Calculated properties

Quantum ESPRESSO (PBE) run on 6 µm of 2H-GaN, doped to 1e16 cm⁻³ finished: reverse bias at breakdown = 742 V, base-10 logarithm of the tunnel current density at breakdown = -1.85 A/cm², ionization threshold energy of holes = 2.93 eV
VASP (mBJ) run on 7 µm thick 2H-SiC layer with a doping concentration of 2 × 10¹⁵ cm⁻³ finished: reverse bias at breakdown = 1070 V, ionization threshold energy of holes = 4.67 eV
Quantum ESPRESSO (PBE) run on 14 um 3C-C with 2E15/cm3 doping finished: reverse bias at breakdown = 2780 V, electron drift speed at breakdown = 1.72 10⁷ cm/s
diode avalanche simulation with ionisation coefficients from HSE06-matched PBE bands and PBE phonons run on 1.06 µm of InP, doped to 3e16 cm⁻³ finished: reverse bias at breakdown = 45.0 V
VASP (mBJ) run on 3C-BP (thickness 10 µm, doping 1e16 cm⁻³) finished: reverse bias at breakdown = 248 V, critical electric field strength E_cr = 0.978 MV/cm, E(α_n = 10⁴ cm⁻¹) = 1.00 MV/cm
Quantum ESPRESSO (PBE) run on 7 µm of 2H-AlGaN2, doped to 1e16 cm⁻³ finished: reverse bias at breakdown = 1630 V, base-10 logarithm of the tunnel current density at breakdown = -4.87 A/cm², E(α_n = 10⁴ cm⁻¹) = 4.31 MV/cm, ionization threshold energy of holes = 3.90 eV
VASP (PBE) run on 0.8 µm of GaP, doped to 1e15 cm⁻³ finished: reverse bias at breakdown = 34.0 V, electron ionisation threshold energy = 2.74 eV
VASP (mBJ) run on doped Al₂AsP layer (d = 1.05 µm, N = 1·10¹⁵ cm⁻³) finished: reverse bias at breakdown = 66.5 V, electron ionisation threshold energy = 3.76 eV, electron drift speed at breakdown = 0.671 10⁷ cm/s
PBE bands corrected to HSE06 with PBE electron-phonon scattering, in energy-diffusion and device equations run on 10 µm thick 2H-Al₃GaN₄ layer with a doping concentration of 2 × 10¹⁵ cm⁻³ finished: reverse bias at breakdown = 4570 V, critical electric field strength E_cr = 4.78 MV/cm
VASP (PBE) run on doped GaAs layer (d = 0.92 µm, N = 1·10¹⁵ cm⁻³) finished: reverse bias at breakdown = 22.4 V, base-10 logarithm of the tunnel current density at breakdown = 2.82 A/cm², electron ionisation threshold energy = 2.63 eV, electron drift speed at breakdown = 0.551 10⁷ cm/s, field at which the hole impact ionization coefficient reaches 10⁴ cm⁻¹ = 0.215 MV/cm
diode avalanche simulation with ionisation coefficients from HSE06-matched PBE bands and PBE phonons run on 0.8 µm of AlAs, doped to 5e15 cm⁻³ finished: reverse bias at breakdown = 38.6 V